Calculated properties

## ligand-exchange pathway from ReCl₅ + BH₃ to ReHCl₄ + BH₂Cl in the gas phase
transition-state theory with Eckart tunneling on PBE0-D3(BJ)//ωB97X-D3(BJ) (ωB97X-V for some structures) results
remark: not checked against measurements; overstated, as the saddle lies below the reactants; strong spin-orbit coupling is left out
log10 of the rate constant in cm³ molecule⁻¹ s⁻¹ (100 °C, high-pressure limit): -10.9
log10 of the rate constant in cm³ molecule⁻¹ s⁻¹ (200 °C, high-pressure limit): -11.1
log10 of the rate constant in cm³ molecule⁻¹ s⁻¹ (300 °C, high-pressure limit): -11.2
log10 of the rate constant in cm³ molecule⁻¹ s⁻¹ (400 °C, high-pressure limit): -11.3

## *SiBrN(CH₃)₂ → *SiN(CH₃)₂ + *Br on Mo₅Si₃(110) (Si-terminated)
optB88-vdW//rev-vdW-DF2 results
remark: not checked against measurements
reaction energy (each species adsorbed separately): -0.65 eV

## amorphous InGaZnO4 (cooled at 3 K/ps), In atom (neighbours O at 2.03, 2.10, 2.10, 2.29 and 2.36 Å; nearest metal Zn at 3.08 Å; 2.25 Å from the defect) at an O vacancy (charge +2; the missing O was bonded to 1 In and 1 Ga; nearest metals In at 2.3 Å, Zn at 2.9 Å, Ga at 3.1 Å, In at 3.2 Å and In at 3.3 Å)
r²SCAN ΔSCF results
remark: not checked against measurements; a learned potential made the glass; includes a lasting rearrangement of the glass; without the cell's charged background, about 0.2 eV higher per unit of positive charge
core-level In 3d binding-energy shift (relative to its element's mean in the defect-free film): 0.65 eV

## α-cristobalite SiO2(101) with 4.9 single silanols per nm², band of the O-H stretch of weakly hydrogen-bonded OH bonded to Si and Zn (one mode per cell) at the reacting site before the step Zn-O-H* + HfCl4 → Zn-O-HfCl3* + HCl (earlier: ZnMe2 binds at O-H and loses Me as CH4, then H2O replaces the grafted group's Me with OH, releasing CH4), 1.6 nm² cell
r²SCAN+rVV10 results
remark: not checked against measurements
infrared intensity (per cell, field normal to the surface): 1.1 km/mol

## diffusion of Mn in bulk bcc Mo
RPBE results
remark: the same calculation in r2SCAN missed its lab check
activation energy including any defect formation: 3.83 eV

## OH⁻ attack on a SiF₃-OSiH₃ cluster representing SiO₂ with Si–O bond rupture in aqueous medium, cluster-continuum, 1 added explicit waters, etchant at 1 M, addition–elimination via an adduct
LC-ωPBE-D3(BJ)/SMD//B3LYP-D4 results
remark: this method missed its lab check; with so few waters the separated reactants lie too high, so the etchant seems too reactive
Gibbs energy of the reactant complex relative to the separated reactants (25 °C): 30.8 kJ/mol
Gibbs energy of the intermediate relative to the separated reactants (adduct, 25 °C): -109.1 kJ/mol
Gibbs energy of the second transition state relative to the separated reactants (Si-O breaks and H transfer, 25 °C): -19.3 kJ/mol
Gibbs energy of the product complex relative to the separated reactants (25 °C): -97.3 kJ/mol

## ordered Hf₀.₅Zr₀.₅O₂ [No. 7], Sr-W pair (Sr_{Hf}–W_{Hf}), polar orthorhombic phase, Hf and Zr in alternate (001) planes, charge +1, spin 1/2, about C1 symmetry, nucleus: Sr with 8 O at 2.31 to 3.04 Å, part of the defect, 2.32 Å from the atom with the most spin
r²SCAN on HSE06 geometries results
remark: this charge is never the stable one
quadrupole coupling eQVzz/h of ⁸⁷Sr: 29.6 MHz
net spin on the atom (in its Voronoi cell): 0.021 electrons

## Si on W's site in amorphous W50Si20N30, mean over sites
DFT-r2SCAN results
remark: a learned potential made the glass
Bader charge of Si: 1.45 e
Bader volume of Si: 9.3 Å³
magnetic moment of Si: 0 μB
distance from Si to its nearest atom: 1.79 Å

## In dangling bond (backed by two P and one O) with added OH near the interface of Al2O3 on In-terminated InP(001), 0.3 Å into InP from its cation-terminated (001) underside, which forms interface 2 with Al₂O₃
DFT-r2SCAN results
remark: one site in one model; the passivant also bonds to other atoms; this method missed its lab check
O-H bond length (charge state 0): 0.981 Å
harmonic O-H stretch wavenumber (charge state 0): 3412 cm-1
anharmonic O-H stretch wavenumber (charge state 0): 3135 cm-1
harmonic O-D stretch wavenumber (charge state 0): 2484 cm-1
anharmonic O-D stretch wavenumber (charge state 0): 2338 cm-1

## the reaction Hf(CH3O)(MeCp)2(NH2)* + H* → Hf(MeCp)2(NH2)* + CH3OH* on Hf/N-terminated HfN(100)
rev-vdW-DF2 results
remark: this method puts whole depositions too far uphill
reaction energy (each species adsorbed separately): 1.77 eV

## gaseous In(SiH3)2, name: bis(silyl)indium
binary-encounter-Bethe (BEB) theory on G0W0 levels//ωB97X-D3(BJ) results
remark: not checked against measurements
electron-impact ionization rate coefficient (Maxwellian electrons, kT = 2 eV): 1.1e-15 m³/s
electron-impact ionization rate coefficient (Maxwellian electrons, kT = 3 eV): 6.4e-15 m³/s
electron-impact ionization rate coefficient (Maxwellian electrons, kT = 5 eV): 3.1e-14 m³/s
electron-impact ionization rate coefficient (Maxwellian electrons, kT = 10 eV): 1.3e-13 m³/s

## hydroxylated hexagonal La2O3(0001), with 10.0 OH per nm², reaction O-H* + HfCp(NMe2)3 → O-Hf(C5H5)(NMe2)2* + HNMe2 (first ligand exchange), 1.20 nm² supercell
HSE06-D3(BJ)//r²SCAN+rVV10 results
remark: not checked against measurements
reaction energy (from the separated reactants to the separated products): -1.98 eV
reaction energy (from the separated reactants to the separated products, at the best site found): -2.22 eV
reaction energy (from the separated reactants to the adsorbed products, before desorption): -2.13 eV
desorption energy of the gaseous product: 0.15 eV

## gaseous GeHF3, name: trifluorogermane
binary-encounter-Bethe (BEB) theory on G0W0 levels//ωB97X-D3(BJ) results
remark: not checked against measurements
electron-impact ionization rate coefficient (Maxwellian electrons, kT = 2 eV): 1.5e-17 m³/s
electron-impact ionization rate coefficient (Maxwellian electrons, kT = 3 eV): 2.8e-16 m³/s
electron-impact ionization rate coefficient (Maxwellian electrons, kT = 5 eV): 3.4e-15 m³/s
electron-impact ionization rate coefficient (Maxwellian electrons, kT = 10 eV): 2.7e-14 m³/s

## O interstitial at SiO₂/polar GaN interfaces, 6.2 Å into the amorphous SiO2 from interface 1, the Ga face, (0001), of GaN against SiO2, bonded to 1 O + 1 Si at charge +1, bonded to 1 Ga + 1 Si at charge -2
DFT-HSE06 results
remark: one site in one model; its depth differs with its charge; this method missed its lab check
transition level above valence band of GaN (+1/0): 0.01 eV
transition level below conduction band of GaN (+1/0): 3.20 eV
transition level above valence band of amorphous SiO2 (+1/0): 1.08 eV
transition level below conduction band of amorphous SiO2 (+1/0): 6.39 eV
transition level above valence band of GaN (0/-1): 1.28 eV
transition level below conduction band of GaN (0/-1): 1.93 eV

## amorphous In-Ga-Zn oxide (In:Ga:Zn = 1:2:1), O atom (bonded to 1 In, 1 Ga and 1 Zn; 3.82 Å from the defect) at interstitial H (charge +1; as a hydroxyl; nearest metals Zn at 2.3 Å, In at 2.4 Å, Ga at 2.6 Å, In at 2.6 Å and Ga at 2.8 Å)
LAK on r²SCAN geometries results
remark: such values missed their lab check; a learned potential made the glass
quadrupole coupling C_Q of ¹⁷O: 3.61 MHz

## OH-terminated m-HfO₂(1̄11) (terminal OH: 2.3 nm⁻², bridging OH: 2.3 nm⁻²), Zr atom (in C4H13N2OZr; bonded to O and 2 N, and to 2 O of the surface) of the adsorbed product of the step O-Zr(NMe2)3* + H2O → O-Zr(NMe2)2(OH)* + HNMe2 (earlier: Zr(NMe2)4 binds at O-H and loses NMe2 as HNMe2), surface coverage 0.76 nm⁻²
r²SCAN on r²SCAN+rVV10 geometries results
remark: the product may have lower forms
Bader charge of Zr (ground state): 2.50 e
Bader charge of Zr (with the core hole, counting its charge): 2.49 e
adsorbate's gain of Bader electrons with the core hole (which overstates the charge transfer): 0.43

## 3-layer stack of α-In2Se3-type Ga2Se3 (fourfold side down) in AbBcA BcCaB CaAbC stacking, stacking order: bottom → top, anions: uppercase
rev-vdW-DF2 with spin-orbit coupling results
remark: not checked against measurements; rough, as the gap is nearly or fully closed
share of the conduction band minimum on layer 2 from the bottom: 1 %
share of the conduction band minimum on layer 3 from the bottom: 96 %

## bare Pt(111), surface Pt atom (bonded to H and 9 Pt; 0.2 Å above the adsorbate-free surface's top heavy atom) beside reacted HCl (split into Cl (on Pt) and H (on Pt)), coverage 0.94 per nm²
r²SCAN ΔSCF on r²SCAN+rVV10 geometries results
remark: other products may be lower
core-level Pt 4f7/2 binding energy (from the Fermi level, calibrated to one measured line): 71.66 eV
core-level Pt 4f7/2 binding-energy shift (relative to the substrate's own line): 0.60 eV
initial-state part of the Pt 4f7/2 shift (relative to the substrate's own line): 0.12 eV
final-state (screening) part of the Pt 4f7/2 shift (relative to the substrate's own line): 0.48 eV

## the transition state for diffusion of O into the Si-terminated ZrSi2(021) surface, axes c < a < b, the most weakly bound atom of an adsorbed layer of 4.9 O atoms/nm² (3 per cell), with the others left on the surface, between its most stable site on the surface and that up to 2.58 Å deep
rev-vdW-DF2 results
largest displacement of a host atom (in the cell, from all its O atoms together): 0.80 Å
strain energy of the host lattice (in the cell, from all its O atoms together): 2.23 eV

## OZn, Sn-vacancy pair (Sn_{Zn}–V_{Zn}), most stable geometry for each charge state
DFT-HSE06 results
remark: not checked against measurements
slope of the formation energy with tensile biaxial strain in the (001) plane (charge 0): -183 meV/%
slope of the formation energy with tensile strain under uniaxial stress along [100] (charge 0, minimum over orientations): -56 meV/%
slope of the formation energy with tensile strain under uniaxial stress along [100] (charge 0, maximum over orientations): -49 meV/%

## entrance-channel complex of the gas-phase RhCl₃ + GeH₃ → RhCl₂ + GeH₃Cl abstraction, multiplicity = 2
ωB97X-D3(BJ) results
Rh-Ge distance (additional bond between the two reactants): 2.40 Å
Rh-Ge Mayer bond order (additional bond between the two reactants): 0.74
total Hirshfeld charge on the first reactant's atoms: -0.13 e
net spin population on the first reactant's atoms: 1.03

## hydrogen-passivated Si(100)-2×1 surface with one H bonded to each dimer Si atom, reaction Si-H* + GaEt3 → Si-Et* + GaHEt2 (ligand's swap with surface hydrogen), 1.18 nm² supercell
r²SCAN+rVV10 results
remark: not checked against measurements
adsorption energy before reaction (negative if bound): -0.63 eV
reaction energy (from the separated reactants to the separated products): -0.21 eV
reaction energy (from the separated reactants to the separated products, at the best site found): -0.27 eV
reaction energy (from the separated reactants to the adsorbed products, before desorption): -0.66 eV
desorption energy of the gaseous product: 0.45 eV

## one cobalt adatom on a 1×1 commensurate copper overlayer two atomic layers thick on Ir(111)
transition-state theory on RPBE with r²SCAN+rVV10's prefactor results
remark: not checked against measurements; the added element's arrangement is assumed; only a scale, as the barrier is under 3 kT
rate per path of hopping in the easiest direction (25 °C): 1.1e+12 s⁻¹
rate per path of hopping in the easiest direction (100 °C): 1.5e+12 s⁻¹
rate per path of hopping in the easiest direction (250 °C): 2e+12 s⁻¹
rate per path of hopping in the easiest direction (400 °C): 2.4e+12 s⁻¹

## Re_4/ML-MoTe₂ (ML = monolayer), not reacted with the substrate
HSE06+D3(BJ)//r²SCAN+rVV10 results
remark: the same calculation in r2SCAN+rVV10 missed its lab check; rests on an intact structure that is metastable against reacting with the surface; the program warned about an electronic state; the flat form isn't level
energy of the heaped or upright form less the flat-lying form: -0.09 eV

## the reaction Ni(CH2CHCH2)2* → Ni(CH2CHCH2)* + CH2CHCH2* on Ni-terminated δ-Ni2Si(100) (axes b < a < c) precovered with 22.9 Ni per nm², 1.05 nm² cell
r²SCAN+rVV10//rev-vdW-DF2 results
remark: the same calculation in rev-vdW-DF2 missed its lab check on clean surfaces' barriers; may include the slab's own magnetism; close to its periodic image, so may depend on the cell's size; an adsorbed state may be short-lived; no saddle, as the path falls straight to the products
energy of the proposed path's top above the adsorbed reactant: 0.08 eV

## Sb-doped MgZnO₂ (Pmc2₁) with 3.12% of the Zn sites replaced by Sb (6.6×10²⁰ cm⁻³), chemically ordered alloy, supercell of neutral dopants, lattice constants from undoped r2SCAN, m dopant site, SOC not included
LAK on r²SCAN geometries results
remark: not checked against measurements; another form is close in energy, and other methods may prefer it
mean energy of the Sb p level in the conduction band (above the valence band edge): 4.72 eV
bottom of the Sb p level in the conduction band (above the valence band edge): 4.40 eV
top of the Sb p level in the conduction band (above the valence band edge): 5.12 eV
filling of the Sb p level in the conduction band: 0.0 %
share on Sb of the Sb p level in the conduction band: 37 %

## Ga vacancy near the interface between Al₂O₃ and Ga-terminated GaAs(001), IF 1, upper cation-terminated (001) GaAs face against Al₂O₃, depth 3.2 Å in GaAs, NN: 4 As
DFT-HSE06 results
remark: one site in one model
net spin moment (charge state 0): 1 μB
shortest distance across the vacancy, As-As (charge state 0): 2.53 Å
largest Hirshfeld spin of one atom, on As (charge state 0): 0.26 μB

## AlN, C-Ga pair (C_{N}–Ga_{Al}), charge +1, spin 1, about C1 symmetry, nucleus: Al with 3 N at 1.85 to 1.89 Å and 1 C at 1.98 Å, 1.98 Å from the atom with the most spin
DFT-HSE06 results
quadrupole coupling eQVzz/h of ²⁷Al: -4.35 MHz
field-gradient asymmetry η: 0.83
net spin on the atom (in its Voronoi cell): 0.015 electrons
net s spin on the atom (in its PAW sphere): -0.004 electrons
net d spin on the atom (in its PAW sphere): 0.009 electrons

## the reaction SiH3CH3* → CH3* + SiH3* on Si-terminated tetragonal MoSi2(112) precovered with 8.1 Cl per nm², 1.24 nm² cell
harmonic transition-state theory on r²SCAN+rVV10//rev-vdW-DF2 results
remark: the same calculation in rev-vdW-DF2 missed its lab check on clean surfaces' barriers; the surface itself rearranges; the layer rearranges into a higher form than its reference, and a lower one may exist; the layer has a lower arrangement that the search missed; may include a further rebuilding of the surface
log10 of the backward rate constant in s⁻¹ (300 °C, per site at unit coverages): -0.8

## the reaction CCHCHCHC* → CCHCHCC* + H* on Al/Ru-terminated RuAl(110)
optB88-vdW//rev-vdW-DF2 results
remark: not checked against measurements
reaction energy (each species adsorbed separately): 0.42 eV

## the (22-43) twin boundary in WC-type TaN
LDA + Landauer transport results
remark: the same calculation in r2SCAN missed its lab check on pure metals' clean boundaries; sensitive to the cell, as the crystal has few channels; its magnetic state is unsure
specific resistance of one spin channel alone (spin up): 135 fΩ m²
specific resistance of one spin channel alone (spin down): 135 fΩ m²

## GaN, B-Fe pair (B_{Ga}–Fe_{Ga}), charge -1, spin 2, about C1 symmetry, nucleus: B with 4 N at 1.59 to 1.70 Å, part of the defect, 3.13 Å from the atom with the most spin
DFT-HSE06 results
quadrupole coupling eQVzz/h of ¹¹B: -0.71 MHz
field-gradient asymmetry η: 0.32
net spin on the atom (in its Voronoi cell): 0.004 electrons